We ran DFT-r2SCAN on hexagonal CuGeHf (P63/mmc, no. 194) and found that its formation energy is -0.48 eV atom⁻¹. When tetragonal PtV (P4/nmm, no. 129) is calculated with DFT-HSE06 (remark: doubtful: it includes the strain energy of another functional's geometry), the formation energy is -0.51 eV atom⁻¹. When trigonal Al2Co3Si (P-3m1, no. 164) is calculated with RPA@PBEsol (remark: doubtful: it includes the strain energy of another functional's geometry), the formation energy is -0.45 eV atom⁻¹. When Mo3IrN (Pm-3m) is calculated with DFT-PBEsol, the formation energy is -0.32 eV atom⁻¹. When tetragonal Co4Ga3Mo (P4/mmm, no. 123) is calculated with OFR2, the formation energy is -0.20 eV atom⁻¹. When orthorhombic GePb3S4 (Pmn21, no. 31) is calculated with DFT-r2SCAN, the formation energy is -0.55 eV atom⁻¹. When monoclinic Ga3Mg2Si4Sr2Zn (Cm, no. 8) is calculated with DFT-HSE06, the formation energy is -0.22 eV atom⁻¹. When tetragonal CrHf2Ni (P4/mmm, no. 123) is calculated with DFT-PBEsol, the formation energy is -0.16 eV atom⁻¹. When triclinic C10H12N2 (P-1, no. 2) is calculated with PET-OMat-S+D3(BJ) (machine-learned potential) (remark: doubtful: it relaxed to a cell whose proportions differ from the given one's by over 8%), the formation energy is -0.13 eV atom⁻¹. When trigonal ordered Cd0.25Zn0.75S0.625Te0.375 (P3m1, no. 156) is calculated with DFT-PBEsol, the formation energy is -0.54 eV atom⁻¹. We ran PET-OMat-S (machine-learned potential) on tetragonal CaMnP2Ti (I-4m2, no. 119) (remark: doubtful: it relaxed to a cell whose proportions differ from the given one's by over 8%) and found that its formation energy is -0.91 eV atom⁻¹. We ran DFT-PBEsol on Sn5S2Se2Te (R3m) and found that its formation energy is -0.41 eV atom⁻¹. When tetragonal PtRh5 (P4/mmm, no. 123) is calculated with DFT-PBEsol, the formation energy is -0.01 eV atom⁻¹. We ran DFT-PBEsol on rhombohedral C5Hf2Nb2W (R3m, no. 160) (R3m site ordering, fraction of unlike pairs = 30%) and found that its formation energy is -0.66 eV atom⁻¹. When trigonal NbSe4Te2W2 (P3m1, no. 156) is calculated with mBEEF (remark: doubtful: it includes the strain energy of another functional's geometry), the formation energy is -0.41 eV atom⁻¹. When orthorhombic Co3Cu6TiZr2 (Cmcm, no. 63) is calculated with SevenNet-l3i5 (machine-learned potential), the formation energy is -0.16 eV atom⁻¹. When rhombohedral HgMg3S7Zn3 (R3m, no. 160) is calculated with DFT-HSE06, the formation energy is -1.08 eV atom⁻¹. When monoclinic Al4Co2Cu (C2/m, no. 12) is calculated with DFT-r2SCAN, the formation energy is -0.12 eV atom⁻¹. When hexagonal Ba5Mg6 (P-6m2, no. 187) is calculated with DFT-HSE06, the formation energy is -0.05 eV atom⁻¹. When monoclinic CFe2Sc2Sn2 (C2/m, no. 12) (ferromagnetic) is calculated with DFT (LDA) (remark: doubtful: it includes the strain energy of another functional's geometry), the formation energy is -0.36 eV atom⁻¹. We ran PET-MAD-S 1.6 (machine-learned potential) on triclinic ordered ZrS0.5Se1.5 (P-1, no. 2) (remark: doubtful: it includes the strain energy of another functional's geometry) and found that its formation energy is -1.64 eV atom⁻¹. When rhombohedral F6HgRh (R-3, no. 148) is calculated with DFT-PBEsol, the formation energy is -1.47 eV atom⁻¹. We ran r2SCAN-L on tetragonal PbV2 (I4/mmm, no. 139) and found that its formation energy is 0.28 eV atom⁻¹. We ran SevenNet-0 (machine-learned potential) on trigonal CMo3N3Nb (P3m1, no. 156) and found that its formation energy is -0.40 eV atom⁻¹. We ran DFT-PBEsol on tetragonal BaBiBrCd (P4/nmm, no. 129) and found that its formation energy is -1.14 eV atom⁻¹. We ran DFT-r2SCAN on rhombohedral Bi2CaNa4 (R-3m, no. 166) (remark: doubtful: it includes the strain energy of another functional's geometry) and found that its formation energy is -0.61 eV atom⁻¹. When Mg6NiGa2 (P-62m) is calculated with DFT-HSE06, the formation energy is -0.15 eV atom⁻¹. We ran optPBE-vdW on tetragonal CoFe4Ni15 (P4/mmm, no. 123) (remark: doubtful: it includes the strain energy of another functional's geometry) and found that its formation energy is -0.04 eV atom⁻¹. We ran DFT-PBEsol on cubic In4SnTe4 (Pa-3, no. 205) and found that its formation energy is -0.24 eV atom⁻¹. We ran WC on tetragonal As2AuCuO2Se2 (P-4m2, no. 115) (remark: doubtful: it includes the strain energy of another functional's geometry) and found that its formation energy is -0.28 eV atom⁻¹. When monoclinic PbSSeSn (P2/m, no. 10) is calculated with MS-B86bl, the formation energy is -0.37 eV atom⁻¹. We ran TM on orthorhombic AgIn4LiPb2Sr2 (Amm2, no. 38) (remark: doubtful: it includes the strain energy of another functional's geometry) and found that its formation energy is -0.31 eV atom⁻¹.